DFT results

TiAlN<sub>2</sub> (space group I4<sub>1</sub>/amd, #141), bound H–vacancy pair, with the vacancy on the N site,, H next to 3 Ti and 3 Al, including the vacancy's formation, H taken from H2 gas, removed N referred to the pure element
functional: RPBE on rescaled r²SCAN geometries
remark: not checked against measurements
solution energy E<sub>sol</sub> excluding zero-point energy: 3.27 eV
energy of dissolution (r2SCAN ZPVE included): 3.30 eV

A-type La<sub>2</sub>O<sub>3</sub>, Nb<sub>La</sub> center
functional: DD-RSH-CAM
luminescence band width at 300 K for capture of a hole by the defect with charge +1: 0.77 eV